Simulation summary

Formula	Symmetry	Method	Result
Rh6Zn5Si	Immm	r2SCAN	ħω_p (intraband, unscreened) 5.99 eV; minimum unscreened plasma energy over polarizations 5.82 eV; lowest plasmon frequency 19.36 eV; solar absorptivity of the opaque material 40 %; fraction of daylight transmitted by a 10-nm-thick film 28 %; spectral width of the indefinite-permittivity range 0.00 eV
Zn2Pt2CaSr	P-3m1	r2SCAN	main component Vzz of the EFG tensor at Sr -4.69 ×10²¹ V/m²; EFG asymmetry parameter η at the Sr site 0.00; modulus of the strontium nuclear quadrupole coupling e²Qq/h 34.6 MHz; highest Sr NQR frequency 5.76 MHz; main component Vzz of the EFG tensor at Ca -0.94 ×10²¹ V/m²; EFG asymmetry parameter η at the Ca site 0.00